Compound  Case  Method  Result
[Zn(C3H4N2)(OH)(H2O)3]⁺(aq)  trigonal bipyramidal, singlet, ligand bound by 1 ring N, protonated at ring N; ligand, in any protonation state: pyrazole  ωB97M-V/SMD//B3LYP-D4 with no outer waters  IAO charge on Zn 1.54 e; intrinsic atomic orbital charge on the pyrazole ligand 0.10 e; IAO charge on the hydroxide ligand -0.83 e; average net charge per water ligand from IAO population analysis 0.06 e; max q_IAO(H) 0.438 e
aqueous [Zn(CH3S)(H2O)4]⁺  distorted trigonal bipyramidal, singlet, ligand bound by 1 thiol S; ligand, in any protonation state: methanethiolate  ωB97M-V/SMD//B3LYP-D4 with no outer waters  IAO charge on Zn 1.47 e; intrinsic atomic orbital charge on the methanethiolate ligand -0.72 e; average net charge per water ligand from IAO population analysis 0.06 e; max q_IAO(H) 0.438 e
[Zn(C4H5O6)(H2O)4]⁺(aq)  octahedral, singlet, ligand bound by 1 alcohol OH and 1 carboxyl O, protonated at alcohol O, carboxyl O and coordinated alcohol O; ligand, in any protonation state: L-tartrate  ωB97M-V/SMD//B3LYP-D4 with no outer waters  IAO charge on Zn 1.57 e; intrinsic atomic orbital charge on the L-tartrate ligand -0.78 e; average net charge per water ligand from IAO population analysis 0.05 e; max q_IAO(H) 0.436 e
uncharged aqueous species [Zn(C6H4O2)(H2O)4]  octahedral, singlet, ligand bound by 2 phenolic O; ligand, in any protonation state: catecholate  ωB97M-V/SMD//B3LYP-D4 with no outer waters  IAO charge on Zn 1.55 e; intrinsic atomic orbital charge on the catecholate ligand -1.77 e; average net charge per water ligand from IAO population analysis 0.05 e; max q_IAO(H) 0.431 e
uncharged aqueous species [Zn(C2H6O7P2)(H2O)4]  octahedral, singlet, ligand bound by 2 phosphoryl O, protonated at alcohol O and phosphoryl O ×2; ligand, in any protonation state: 1-hydroxyethane-1,1-diphosphonate  ωB97M-V/SMD//B3LYP-D4 with no outer waters  IAO charge on Zn 1.56 e; intrinsic atomic orbital charge on the 1-hydroxyethane-1,1-diphosphonate ligand -1.70 e; average net charge per water ligand from IAO population analysis 0.03 e; max q_IAO(H) 0.435 e
aqueous [Zn(NH3)(H2O)5]²⁺  octahedral, singlet  ωB97M-V/SMD//B3LYP-D4 with no outer waters  IAO charge on Zn 1.56 e; intrinsic atomic orbital charge on the ammonia ligand 0.12 e; average net charge per water ligand from IAO population analysis 0.06 e; max q_IAO(H) 0.433 e
[Zn(C2O4)(OH)(H2O)2]⁻ anion in water  distorted trigonal bipyramidal, singlet, ligand bound by 2 carboxyl O; ligand, in any protonation state: oxalate  ωB97M-V/SMD//B3LYP-D4 with no outer waters  IAO charge on Zn 1.55 e; intrinsic atomic orbital charge on the oxalate ligand -1.83 e; average net charge per water ligand from IAO population analysis 0.06 e; IAO charge on the hydroxide ligand -0.84 e; max q_IAO(H) 0.434 e
uncharged aqueous species [Zn(C6H6O7)(H2O)3]  octahedral, singlet, ligand bound by 1 alcohol OH and 2 carboxyl O, protonated at carboxyl O and coordinated alcohol O; ligand, in any protonation state: citrate  ωB97M-V/SMD//B3LYP-D4 with no outer waters  IAO charge on Zn 1.57 e; intrinsic atomic orbital charge on the citrate ligand -1.77 e; average net charge per water ligand from IAO population analysis 0.07 e; max q_IAO(H) 0.436 e